Simulation summary

compound; space group; functional; result
Cs2AgSb; Cmcm; r2SCAN+rVV10 shifted to the HSE06 gap; "refractive index at 589 nm (along a) 2.73; refractive index at 589 nm (along b) 3.75; refractive index at 589 nm (along c) 3.47"
Mg6AgZn; I4/mmm, tetragonal; r2SCAN; "states at the Fermi level per eV per atom of its element (Ag 4d) 0.025; states at the Fermi level per eV per atom of its element (Zn 3d) 0.004"